Computed values

At the r²SCAN+rVV10 shifted to the HSE06 gap level, RbMgPO4·6H2O [Pmn21] shows a real part of the refractive index for E ∥ a at 589 nm of 1.50, an index of refraction for b-polarized light (589 nm) of 1.51 and a c-axis refractive index at 589 nm of 1.51.

At the r²SCAN+rVV10 level, La4PN2Te2 [C2/m] shows a hull distance of 111 meV/atom, a cohesive energy (E_coh) of 5.63 eV per atom, a crystal density of 5.98 g/cm^3 and a formation enthalpy with spin-orbit coupling of -1.735 eV per atom.

At the r²SCAN+U+rVV10 level, CsPb2MnBr8 [P-1] shows an average Bader charge of Cs of 0.86 e, an average Bader charge of Pb of 1.21 e, an average Bader charge of Mn of 1.40 e and an average Bader charge of Br of -0.58 e.

At the r²SCAN level, BiGa2RuO8 [Cmmm] shows an enthalpy of formation of -1.4 eV per atom.

At the r²SCAN level, Pd6Cu5Ag [Cmmm] shows an average Bader charge of Pd of -0.23 e, an average Bader charge of Cu of 0.26 e and an average Bader charge of Ag of 0.09 e.

At the r²SCAN level, the 119Sn Mössbauer effect in Mn3Pd5Sn2 [R-3m] shows a mean isomer shift δ with respect to CaSnO3 or SnO2 of 1.38 mm/s.

According to r²SCAN, Sc3Ni7B2 [R-3m] has a Re(ε) at 633 nm of -4.1 and an absorptive part ε2 of the complex permittivity for 633 nm light of 24.

At the r²SCAN+rVV10 shifted to the HSE06 gap level, BaAuCmSe3 [Cmcm] shows a calculated absorption onset relative to the band gap of 0.27 eV, a threshold energy for direct absorption of 10 per micrometer of 2.94 eV, a direct absorption coefficient at 589 nm of 0.00 per μm and a η_max of an ideal 0.5 μm thick solar cell (direct transitions only) of 14.8 %.

At the r²SCAN level, CaAuCd [Pnma] shows a stiffness coefficient c44 of 33.0 GPa, a stiffness coefficient c55 of 18.9 GPa and a stiffness coefficient c66 of 29.0 GPa.

According to r²SCAN, W2Ni6Ru [C2/m] has an average QTAIM atomic volume of W of 13.5 Å³, an average QTAIM atomic volume of Ni of 11.1 Å³ and an average QTAIM atomic volume of Ru of 14.3 Å³.

According to r²SCAN+rVV10, HgIn2Te2 [P21/m] has a mean interband ε″ (800–2500 nm) of 17.

According to r²SCAN, BaNi2Ga [P63/mmc] has an average Bader charge of Ba of 1.15 e, an average Bader charge of Ni of -0.50 e and an average Bader charge of Ga of -0.14 e.

According to r²SCAN, strontium cyanate [R3c] has a bandgap pressure coefficient αP of -68.2 meV/GPa, a calculated band gap volume deformation potential of 3.66 eV, a calculated aV (lowest direct gap) of 3.63 eV and a bulk modulus −V(∂P/∂V) of 53.7 GPa.

According to r²SCAN, NbV3Mo4 [P4/mmm] has a minimum V–Mo interatomic distance of 2.67 Å and a minimum Nb–Mo interatomic distance of 2.70 Å.

At the r²SCAN level, KGd(CO3)2 [C2/c] shows an electric field gradient (EFG) Vzz at potassium nuclei of 0.72 ×10²¹ V/m², an asymmetry parameter of the electric field gradient at K of 0.64, a magnitude of the K quadrupole coupling constant of 1.06 MHz, a highest ν_NQR(K) of 0.563 MHz, an electric field gradient (EFG) Vzz at gadolinium nuclei of -7.05 ×10²¹ V/m² and an asymmetry parameter of the electric field gradient at Gd of 1.

At the r²SCAN level, BaLaIn2Sn2 [P-3m1] shows an absorptive part of the interband relative permittivity at 0.5 eV of 3.8, an absorptive part of the interband relative permittivity at 0.75 eV of 3.8, an absorptive part of the interband relative permittivity at 1 eV of 12, an absorptive part of the interband relative permittivity at 1.25 eV of 15, an absorptive part of the interband relative permittivity at 1.5 eV of 17 and an absorptive part of the interband relative permittivity at 2 eV of 18.

According to r²SCAN, VCr3Mn4 [Pmmm] has a V 3d partial density of states at the Fermi level per eV per V atom of 0.24, a Cr 3d partial density of states at the Fermi level per eV per Cr atom of 0.59 and a Mn 3d partial density of states at the Fermi level per eV per Mn atom of 0.17.

According to r²SCAN+rVV10, Cs4Bi2O5 [Cm] has a CBM effective mass of 1.30 m_0.

At the r²SCAN level, NaBi6O4(AsO4)4 [P-1] shows a DOS(EF) of 0.31 per eV per atom.

At the r²SCAN level, La2Ni2Sb [P4/mbm] shows a ratio of absorption cross-section to particle volume for a small sphere suspended in water at wavelengths of 400 to 700 nm of 16 μm²/μm³ and a ratio of absorption cross-section to particle volume for a small sphere suspended in water at wavelengths of 700 to 1350 nm of 4.6 μm²/μm³.

According to r²SCAN+rVV10, RbDy2Cl7 [Pnma] (remark: 4f levels left out) has a bandgap pressure coefficient αP of -54.3 meV/GPa, a calculated band gap volume deformation potential of 1.09 eV and a bulk modulus −V(∂P/∂V) of 20.0 GPa.

At the r²SCAN+rVV10 shifted to the HSE06 gap level, Cs2RbGe2Cl7 [C2/m] shows a long-wavelength refractive index of 1.95, an ε_inf of 3.81, an index of refraction at 589 nm of 2.09, a long-wavelength refractive-index anisotropy of 0.026, a birefringence at 589 nm of 0.077 and a threshold energy for direct absorption of 1 per micrometer of 2.59 eV.

At the r²SCAN+rVV10 level, Ba2MgAsP [Cmc21] shows a stiffness coefficient c11 of 82.8 GPa, a stiffness coefficient c12 of 23.1 GPa, a stiffness coefficient c13 of 25.6 GPa, a stiffness coefficient c22 of 62.6 GPa, a stiffness coefficient c23 of 31.9 GPa and a stiffness coefficient c33 of 57.2 GPa.

According to r²SCAN+U, Ra2ScWO6 [R-3m] has a calculated Eg (direct) of 1.25 eV and a calculated electronic band gap Eg with SOC included of 0.76 eV.